Q: What does vdW-DF3-opt2 give for rhombohedral As3Te2 (space group R-3m)?
A: The heat of formation is 0.0 eV atom⁻¹.